Simulation summary

cubic KI (space group Fm-3m, No. 225) was studied in RPBE, where its maximum phonon frequency at Γ with the non-analytical term correction equals 117 cm⁻¹ and its ωLO(q → 0) equals 117 cm⁻¹. In experiments on it, the zone-centre LO phonon is 135 cm⁻¹ (NaCl structure, 298 K, IR reflectivity analysis).

Within HSEsol, 1T-TiSe2 (space group P-3m1) (remark: the same as without the splitting, since it is a metal in HSEsol) is found to have a maximum phonon frequency at Γ with the non-analytical term correction of 328 cm⁻¹.

Within RPBE, chalcopyrite CdSiP2 is found to have a maximum phonon frequency at Γ with the non-analytical term correction of 473 cm⁻¹.

tetragonal ZrSiS (space group P4/nmm, No. 129) was studied in revPBE (remark: the same as without the splitting, since it is a metal in revPBE), where its maximum phonon frequency at Γ with the non-analytical term correction equals 336 cm⁻¹.

Within PBE0, monoclinic IrNa2O3 (space group C2/m, No. 12) is found to have a maximum phonon frequency at Γ with the non-analytical term correction of 628 cm⁻¹.

Within HSE06+D3, rock-salt LiBr (space group Fm-3m, No. 225) is found to have a maximum phonon frequency at Γ with the non-analytical term correction of 357 cm⁻¹ and an ωLO(q → 0) of 357 cm⁻¹. Measurements on it find a zone-centre LO phonon of 325 cm⁻¹ (NaCl type, infrared reflectivity oscillator fit).

Within r2SCAN, harmonic, tetragonal MoSrO4 is found to have a maximum phonon frequency at Γ with the non-analytical term correction of 917 cm⁻¹.

brucite (MgO2H2) was studied in BLYP, where its maximum phonon frequency at Γ with the non-analytical term correction equals 3742 cm⁻¹.

BaMnO3 (space group P63mc) was studied in r2SCAN+rVV10 (remark: with HSE06's ε∞), where its maximum phonon frequency at Γ with the non-analytical term correction equals 701 cm⁻¹.

fluorite CdF2 (space group Fm-3m, No. 225) was studied in revPBE, where its maximum phonon frequency at Γ with the non-analytical term correction equals 346 cm⁻¹ and its ωLO(q → 0) equals 346 cm⁻¹. As measured, it has a zone-centre LO phonon of 381 cm⁻¹ (fluorite, far-IR reflectance).

Within r2SCAN+D4, cubic AlN (space group F-43m, No. 216) is found to have a maximum phonon frequency at Γ with the non-analytical term correction of 918 cm⁻¹ and an ωLO(q → 0) of 918 cm⁻¹. In the lab, it shows a zone-centre LO phonon of 897 cm⁻¹ (zincblende).

Within LDA, RuO2 (space group P42/mnm) (remark: the same as without the splitting, since it is a metal in LDA) is found to have a maximum phonon frequency at Γ with the non-analytical term correction of 740 cm⁻¹.

Within r2SCAN+D4, rock-salt RbI (space group Fm-3m, No. 225) is found to have a maximum phonon frequency at Γ with the non-analytical term correction of 103 cm⁻¹ and an ωLO(q → 0) of 103 cm⁻¹. Experimentally, it has a zone-centre LO phonon of 103 cm⁻¹ (infrared reflectivity oscillator fit).

Ruddlesden-Popper TiSr2O4 (space group I4/mmm, No. 139) was studied in r2SCAN+D3, where its maximum phonon frequency at Γ with the non-analytical term correction equals 740 cm⁻¹.

Within PBE+D3, 1T-PtS2 (remark: the same as without the splitting, since it is a metal in PBE+D3) is found to have a maximum phonon frequency at Γ with the non-analytical term correction of 331 cm⁻¹.

calcite-type FeBO3 (space group R-3c, No. 167) was studied in r2SCAN+D3 (remark: D3 may have made this false; with HSE06's ε∞), where its maximum phonon frequency at Γ with the non-analytical term correction equals 1384 cm⁻¹.

Within LDA, cubic Co2ZnO4 (space group Fd-3m, No. 227) is found to have a maximum phonon frequency at Γ with the non-analytical term correction of 720 cm⁻¹.

KEuGeS4 (space group P21) was studied in HSEsol, where its maximum phonon frequency at Γ with the non-analytical term correction equals 450 cm⁻¹.

Within r2SCAN, monoclinic VLaO4 is found to have a maximum phonon frequency at Γ with the non-analytical term correction of 943 cm⁻¹.

pyrochlore Hf2La2O7 was studied in PBE0, where its maximum phonon frequency at Γ with the non-analytical term correction equals 762 cm⁻¹.

cubic spinel Ga2ZnO4 was studied in revPBE+D3, where its maximum phonon frequency at Γ with the non-analytical term correction equals 681 cm⁻¹.

c-BAs was studied in r2SCANh, where its maximum phonon frequency at Γ with the non-analytical term correction equals 713 cm⁻¹ and its ωLO(q → 0) equals 713 cm⁻¹. Experimentally, it has a zone-centre LO phonon of 714 cm⁻¹ (zinc blende, Raman scattering).

Si-I was studied in LDA, where its maximum phonon frequency at Γ with the non-analytical term correction equals 514 cm⁻¹. In experiments on it, the zone-centre LO phonon is 517 cm⁻¹ (298 K).

Nb2AlC MAX phase (space group P63/mmc) was studied in PBE0 (remark: the same as without the splitting, since it is a metal in PBE0), where its maximum phonon frequency at Γ with the non-analytical term correction equals 669 cm⁻¹.

Within HSE06+D3, delafossite GaCuO2 (space group R-3m, No. 166) is found to have a maximum phonon frequency at Γ with the non-analytical term correction of 787 cm⁻¹.

Within HSEsol, hexagonal InTi2C (space group P6_3/mmc, No. 194) (remark: the same as without the splitting, since it is a metal in HSEsol) is found to have a maximum phonon frequency at Γ with the non-analytical term correction of 671 cm⁻¹.

manganosite (MnO) was studied in PBE+U, where its maximum phonon frequency at Γ with the non-analytical term correction equals 500 cm⁻¹ and its ωLO(q → 0) equals 500 cm⁻¹. Experimentally, it has a zone-centre LO phonon of 550 cm⁻¹ (rocksalt, 298 K, IR reflectance).

Within r2SCAN+rVV10, orthorhombic Li2GeO3 (space group Cmc2_1, No. 36) is found to have a maximum phonon frequency at Γ with the non-analytical term correction of 908 cm⁻¹.

Within PBE0, wurtzite GaN (space group P6_3mc, No. 186) is found to have a maximum phonon frequency at Γ with the non-analytical term correction of 755 cm⁻¹. Measurements on GaN (P63mc) find a zone-centre LO phonon of 742 cm⁻¹ (wurtzite, 298 K, E1, Raman).

TbPO4 (space group I41/amd) was studied in HSE06+D3, where its maximum phonon frequency at Γ with the non-analytical term correction equals 1217 cm⁻¹.

scheelite YLiF4 was studied in PBE, where its maximum phonon frequency at Γ with the non-analytical term correction equals 550 cm⁻¹.

Within PBEsol, 1T-ZrS2 is found to have a maximum phonon frequency at Γ with the non-analytical term correction of 342 cm⁻¹.